The reaction O-H* + BuCCH → O-(BuCCH·H)* (BuCCH = 1-hexyne) on amorphous SiO2 with 4.1 OH/nm² (cell footprint 1.45 nm²) was studied in HSE06-D3(BJ)//r2SCAN+rVV10 (remark: r2SCAN+rVV10 missed its lab check on barriers; one patch of a glass that a learned potential made; the slab has a lower form), where its activation energy from the adsorbed state equals 1.74 eV and its transition-state energy relative to the separated reactants equals 0.72 eV.
Within rev-vdW-DF2//r2SCAN+rVV10, the reaction SiCl2(g) + Cl* → SiCl3* (insertion in a surface bond) at a surface Si atom that is rebonded to a step on chlorine-terminated Si(001)-2×1 surface with SB steps in the rebonded configuration (cell cross-section 4.73 nm² parallel to the surface) (remark: not checked against measurements) is found to have an activation barrier relative to the adsorbed state of 0.59 eV, a transition-state energy relative to the separated reactants of -0.01 eV, a reverse barrier of 1.70 eV and an energetic span δE, max(Ej − Ei) with state j after state i of 0.59 eV.
The reaction Si-H* + Zr(NMe2)4 → Si-Zr(NMe2)3* + HNMe2 (ligand exchange on a hydrogen-ended surface) on Si0.5Ge0.5(100)-(2×1):H surface (one H per dimer atom) (cell cross-section 1.22 nm² parallel to the surface) was studied in HSE06-D3(BJ)//r2SCAN+rVV10 (remark: not checked against measurements; a lower path may exist; one random arrangement of the alloy), where its activation barrier relative to the adsorbed state equals 0.49 eV, its transition-state energy relative to the separated reactants equals -0.34 eV, its ΔE‡_rev (adsorbed products) equals 0.49 eV and its Ea,overall incl. desorption (largest energy increase from any state to a later one) equals 0.49 eV.
Within HSE06-D3(BJ)//r2SCAN+rVV10, the etch step (*N)2(*NH)SiF + FNO(g) → (*N)2SiF2 + *NH(NO) (FNO breaking the Si-N back bond (to *NH)) on β-Si3N4 (0001) slab with 6.0 surface NH2 and 6.0 surface NH per square nanometer (simulation cell with a 1.50 nm² cross-section parallel to the surface) (remark: r2SCAN+rVV10 missed its lab check on barriers; a lower path may exist) is found to have an activation barrier relative to the adsorbed state of 1.37 eV, a transition-state energy relative to the separated reactants of 1.25 eV, a reverse barrier of 0.49 eV and a highest overall barrier between any state and a later state on the energy profile of 1.37 eV.